Within r²SCAN, Ni3BeGa2 (P4/mmm) is found to have a net magnetic moment μ of 0.0 μ_B/atom.
KYPb (F-43m) was studied in HSE, where its net magnetic moment μ equals 0.0 μ_B/atom.
TlNbO3 (I4_1md) was studied in r²SCAN, where its formation energy equals -2.3 eV per atom.
VReF6 (P4/mmm) was studied in r²SCAN+U, where its calculated min. direct gap equals 0.59 eV.